First-principles data

harmonic transition-state theory on RPBE//rev-vdW-DF2 predicts that the surface step MoO2Br2* + B* → MoO2Br* + BBr* on an Mo(110) slab carrying 23.2 preadsorbed B atoms per nm² (periodic surface cell of 1.12 square nanometres) (remark: a ligand has nearly left the adsorbed molecule; may be too fast, as any rise to the separated fragments isn't counted) has a log10 of the site-normalized forward rate constant in s⁻¹ at unit coverages, 200 °C of 2.4, a log10 of the site-normalized forward rate constant in s⁻¹ at unit coverages, 300 °C of 4.2 and a log10 of the site-normalized forward rate constant in s⁻¹ at unit coverages, 400 °C of 5.4.

harmonic transition-state theory on optB88-vdW//rev-vdW-DF2 predicts that the reaction Ni(dmap)2* → Ni(CH3N(CH3)CHCH(CH3)O)(dmap)* + H* on Ni/Si-terminated NiSi(111) precovered with 5.2 Cl per nm² (1.54 nm² cell, dmap: 1-dimethylamino-2-propoxide) (remark: the same calculation in rev-vdW-DF2 missed its lab check on clean surfaces' barriers; the layer rearranges into a higher form than its reference, and a lower one may exist; the search may have missed a lower arrangement of the layer; may be too fast, as any rise to the separated fragments isn't counted) has a log10(kf/s⁻¹) at 200 °C of 1.6, a log10(kf/s⁻¹) at 300 °C of 3.6, a log10(kf/s⁻¹) at 400 °C of 5.0 and a log10 of the reactive uptake coefficient at 300 °C, excluding site blocking by the layer of 0.0.

harmonic transition-state theory on r2SCAN+rVV10//rev-vdW-DF2 gives Ru(C2H5)Cp(CO)2* → Ru(C2H4)Cp(CO)2* + H* on Ru(10-15) precovered with 8.9 CO per nm² (periodic surface cell of 1.69 square nanometres) (remark: the same calculation in rev-vdW-DF2 missed its lab check on clean surfaces' barriers; may be too fast, as any rise to the separated fragments isn't counted) a log10(kf/s⁻¹) at 200 °C of 3.6, a log10(kf/s⁻¹) at 300 °C of 5.1 and a log10(kf/s⁻¹) at 400 °C of 6.3.

harmonic transition-state theory on rev-vdW-DF2 predicts that the reaction CHCCHCHCC* + O* → CCCHCHCC* + OH* on Rh(100) (remark: this method missed its lab check on barriers) has a log10 of the site-normalized forward rate constant in s⁻¹ at unit coverages, 200 °C of -0.5, a log10 of the site-normalized forward rate constant in s⁻¹ at unit coverages, 300 °C of 1.8, a log10 of the site-normalized forward rate constant in s⁻¹ at unit coverages, 400 °C of 3.5 and a log₁₀(k_−1/s⁻¹), reverse step, per site with θ = 1 for each reacting adsorbate, T = 300 °C of 2.6.

harmonic transition-state theory on optB88-vdW//rev-vdW-DF2 gives the reaction Ru(Me-amd)2(CO)2* → Ru(Me-amd)(CO)2* + Me-amd* on Al-terminated RuAl(100) precovered with 14.9 Al per nm² (1.61 nm² cell, Me-amd: N,N'-dimethylacetamidinate) (remark: the same calculation in rev-vdW-DF2 missed its lab check on clean surfaces' barriers; the surface itself rearranges; the layer is metastable; DFT didn't follow the whole path; may be too fast, as any rise to the separated fragments isn't counted) a log10(kf/s⁻¹) at 200 °C of 6.2, a log10(kf/s⁻¹) at 300 °C of 7.1, a log10(kf/s⁻¹) at 400 °C of 7.8 and a log₁₀ of the surface reaction probability per collision from the gas phase at 300 °C of 0.0.

harmonic transition-state theory on r2SCAN+rVV10//rev-vdW-DF2 gives the elementary step Al(C2H5)Cl* + * → Al(C2H5)* + Cl* on Ni2Al3(10-11) with Al termination (remark: the same calculation in rev-vdW-DF2 missed its lab check on barriers) a log10(kf/s⁻¹) at 200 °C of 11.5, a log10(kf/s⁻¹) at 300 °C of 11.6, a log10(kf/s⁻¹) at 400 °C of 11.7 and a log₁₀(k_−1/s⁻¹), reverse step, per site with θ = 1 for each reacting adsorbate, T = 300 °C of 7.5.

harmonic transition-state theory on optB88-vdW//rev-vdW-DF2 gives the reaction Ir(EtCp)(cod)* → Ir(cyclo[C(CHCH3)CHCHCHCH])(cod)* + H* on Ir(211) precovered with 5.5 H per nm² (1.82 nm² cell, cod: 1,5-cyclooctadiene) (remark: the same calculation in rev-vdW-DF2 missed its lab check on clean surfaces' barriers; an adsorbate's ring lies on the surface, and has nearly left its metal; may be too fast, as any rise to the separated fragments isn't counted) a log10(kf/s⁻¹) at 200 °C of 6.0, a log10(kf/s⁻¹) at 300 °C of 7.2 and a log10(kf/s⁻¹) at 400 °C of 8.0.

harmonic transition-state theory on RPBE//rev-vdW-DF2 predicts that the reaction Al(CH3CH(CH2)CH3)Cl* → Al(CH3CH(CH2)CH3)* + Cl* on Al/Cu-terminated η2-CuAl(001) (axes b < c < a) has a log10(kf/s⁻¹) at 200 °C of 9.1, a log10(kf/s⁻¹) at 300 °C of 9.7, a log10(kf/s⁻¹) at 400 °C of 10.2 and a log₁₀(k_−1/s⁻¹), reverse step, per site with θ = 1 for each reacting adsorbate, T = 300 °C of 9.1.

harmonic transition-state theory on r2SCAN+rVV10//rev-vdW-DF2 gives the reaction Ti(cyclo[CCHCHCHCHCH])* → Ti* + cyclo[CCHCHCHCHCH]* on Si/Ti-terminated C54-TiSi2(131) (axes a < b < c) (remark: the same calculation in rev-vdW-DF2 missed its lab check on barriers) a log10(kf/s⁻¹) at 200 °C of -5.6, a log10(kf/s⁻¹) at 300 °C of -2.3, a log10(kf/s⁻¹) at 400 °C of 0.1 and a log₁₀(k_−1/s⁻¹), reverse step, per site with θ = 1 for each reacting adsorbate, T = 300 °C of 5.8.

harmonic transition-state theory on rev-vdW-DF2 gives the reaction SiCl4* → SiCl3* + Cl* on Si-terminated NiSi2(111) precovered with 1.7 PF3 per nm² (1.15 nm² cell) (remark: this method missed its lab check on clean surfaces' barriers; only an estimate, as no saddle converged; may be too fast, as any rise to the separated fragments isn't counted) a log10(kf/s⁻¹) at 200 °C of 7.4, a log10(kf/s⁻¹) at 300 °C of 8.3 and a log10(kf/s⁻¹) at 400 °C of 8.9.

harmonic transition-state theory on r2SCAN+rVV10//rev-vdW-DF2 predicts that the surface reaction CF2C(O)CHC(CF)O* → CC(O)CHC(CF2)O* + F* over θ-CuAl2(101) (Al/Cu termination) (remark: the same calculation in rev-vdW-DF2 missed its lab check on barriers) has a log10(kf/s⁻¹) at 200 °C of 8.9, a log10(kf/s⁻¹) at 300 °C of 9.5, a log10(kf/s⁻¹) at 400 °C of 9.9 and a log₁₀(k_−1/s⁻¹), reverse step, per site with θ = 1 for each reacting adsorbate, T = 300 °C of -11.8.

harmonic transition-state theory on RPBE//rev-vdW-DF2 gives the reaction Ni(EtCp)2* → Ni(cyclo[C(CHCH3)CHCHCHCH])(EtCp)* + H* on Al-terminated NiAl(100) a log10(kf/s⁻¹) at 200 °C of 4.3, a log10(kf/s⁻¹) at 300 °C of 5.9, a log10(kf/s⁻¹) at 400 °C of 7.1 and a log₁₀ of the surface reaction probability per collision from the gas phase at 300 °C of -8.5.

harmonic transition-state theory on optB88-vdW//rev-vdW-DF2 gives the reaction CH3C(CH2)2NH2* → CH3C(CH)(CH2)NH2* + H* on Pt(111) (remark: the same calculation in rev-vdW-DF2 missed its lab check on barriers) a log10(kf/s⁻¹) at 200 °C of -0.3, a log10(kf/s⁻¹) at 300 °C of 2.1, a log10(kf/s⁻¹) at 400 °C of 3.7 and a log₁₀(k_−1/s⁻¹), reverse step, per site with θ = 1 for each reacting adsorbate, T = 300 °C of 7.5.

harmonic transition-state theory on rev-vdW-DF2 gives the reaction cyclo[C(CH2)CHCHCHCH]* → cyclo[C(CH)CHCHCHCH]* + H* on Si-terminated HfSi(210) (axes b < c < a) (remark: this method missed its lab check on barriers) a log10(kf/s⁻¹) at 200 °C of 2.5, a log10(kf/s⁻¹) at 300 °C of 4.4, a log10(kf/s⁻¹) at 400 °C of 5.6, a log₁₀(k_−1/s⁻¹), reverse step, per site with θ = 1 for each reacting adsorbate, T = 300 °C of 6.9 and a log₁₀ of the surface reaction probability per collision from the gas phase at 300 °C of 0.0.

harmonic transition-state theory on optB88-vdW//rev-vdW-DF2 gives the reaction SiClI3* → SiI3* + Cl* on Si-terminated hexagonal MoSi2(10-11) (remark: the same calculation in rev-vdW-DF2 missed its lab check on barriers; the surface itself rearranges) a log10(kf/s⁻¹) at 200 °C of 4.1, a log10(kf/s⁻¹) at 300 °C of 5.7, a log10(kf/s⁻¹) at 400 °C of 6.9 and a log₁₀ of the surface reaction probability per collision from the gas phase at 300 °C of -4.7.